Simulation summary

According to r2SCAN, Ge7 Hf24 O64 Pb1 (space group P-42m) has a magnetic moment of 0.00 μB per atom. At the r2SCAN level, CuSeCN (space group R3m) shows a magnetic moment of 0.00 μB per atom. At the HSE06 level, La2BeGa2O7 (space group P-421m) shows a magnetic moment of 0.00 μB per atom. According to r2SCAN, Gd2CoSi2 (space group C2/m) has a magnetic moment of 2.79 μB per atom. According to r2SCAN, C1 Ge1 Nd1 Os2 (space group Cmcm) (remark: 4f moments left out) has a magnetic moment of 0.00 μB per atom. At the r2SCAN+rVV10 level, Cs15 I48 Rb1 Ta8 (space group F-43m) shows a magnetic moment of 0.11 μB per atom. According to r2SCAN, As2 O1 Ti6 (space group C2/m) has a magnetic moment of 0.00 μB per atom. According to r2SCAN+rVV10, Ag2 Hg1 S4 Sn1 (space group Pmn2_1) has a magnetic moment of 0.00 μB per atom. At the r2SCAN+rVV10 level, Tb5BS4 (space group I4/m) (remark: 4f moments left out) shows a magnetic moment of 0.00 μB per atom. According to r2SCAN, N2 Si1 Zr3 (space group P6_3/mmc) has a magnetic moment of 0.00 μB per atom. According to r2SCAN+rVV10, Ca3 Hg2 Se5 (space group I-4m2) has a magnetic moment of 0.00 μB per atom. At the r2SCAN level, Al1 C2 Nb5 (space group Immm) shows a magnetic moment of 0.00 μB per atom. At the HSEsol level, Ag16 Al7 Ga8 Sc1 Se32 (space group I-4) shows a magnetic moment of 0.00 μB per atom. At the HSEsol level, Ag40 Ge1 O32 Si7 (space group Cm) shows a magnetic moment of 0.00 μB per atom. According to r2SCAN, Ag8 Ba16 La1 O32 Sc7 (space group I4/mmm) has a magnetic moment of 0.00 μB per atom. According to r2SCAN+rVV10, 2H-AgAlO2 has a magnetic moment of 0.00 μB per atom.